Compound & Symmetry & Case & Functional & Remark & Result \\
\hline
ruthenium niobium oxide (RuNbO$_{4}$) & Cmmm & - & DFT (PBE) & - & ρ 6.225 g/cm³; average nearest-neighbor distance 2.015 Å; a 6.700 Å; lattice parameter b 6.740 Å; c-axis lattice parameter 3.047 Å; Ru-site bond length averaged over the 6 nearest neighbours 2.036 Å \\
Tl$_{2}$ClI & Amm2 & uniaxial strain ∥ [100]: -4.5% & MACE-MPA-0 (machine-learned potential) & - & mean atomic volume 39.1 A^3/atom \\
cubic ReO3 & Pm-3m & - & WC & doubtful & mean density of states in a window of roughly ±0.2 eV centred on E$_{F}$ 0.217 states/eV per atom \\
cubic PbCsBr$_{3}$ & - & - & GLLB-SC & - & calculated electronic band gap 2.68 eV \\
Mn2Fe2PtNi5 & P4mm & +0.5% uniaxial strain along [001] & DFT (PBE) & - & magnetization M 1.59 Bohr magnetons per atom \\
aluminum tin oxide (Al$_{2}$SnO$_{5}$) & Pnma & - & DFT (PBEsol) & - & formation enthalpy -2.43 eV atom⁻¹ \\
strontium zirconium ruthenium oxide (Sr$_{2}$ZrRuO$_{6}$) & I4/m & -1.6% (100) biaxial strain & DFT (PBEsol) & - & mean density of states in a window of roughly ±0.2 eV centred on E$_{F}$ 0.267 states/eV per atom; degree of spin polarisation around E$_{F}$ -93.68 %; maximum atom-resolved spin moment 1.400 Bohr magnetons \\
neodymium nickel gallium selenide (Nd$_{3}$NiGaSe$_{7}$) & P6$_{3}$ & - & DFT (PBE) & - & formation enthalpy -1.60 eV atom⁻¹ \\
MoNbSe$_{2}$Te$_{2}$ & - & isolated sheet, -3% equibiaxial in-plane strain & DFT (PBEsol) & doubtful & workfunction 4.96 eV \\
La-Pd-Ga compound LaPdGa$_{6}$ & P4/mmm & -3.6% (110) biaxial strain & DFT (PBE) & doubtful & E$_{strain}$ 17.02 meV per atom \\
strontium platinum antimonide (SrPtSb) & P-6m2 & -0.75% (0001) biaxial strain & DFT (PBEsol) & - & lowest zone-center optical phonon frequency (negative if imaginary) 71.73 1/cm \\
fluorite-type NiSi$_{2}$ & - & - & DFT (r2SCAN) & - & mean density of states in a window of roughly ±0.2 eV centred on E$_{F}$ 0.271 states/eV per atom; mean magnitude of the group velocity on the Fermi surface 6.751 10⁵ m/s \\